Computed values

Compound; Symmetry; Theory; Conduction-band effective mass [m0]
HoPaSi2O8; No. 119; r²SCAN; 19.00